Computed values

Within MACE-MPA-0 (machine-learned potential), Sn4MgS5 (R-3m, rhombohedral) is found to have a volume per atom of 23.8 Å³ per atom. KF (P6_3/mmc, hexagonal) was studied in PBEsol, where its lowest zone-center optical phonon frequency (negative if imaginary) equals 91.37 cm-1.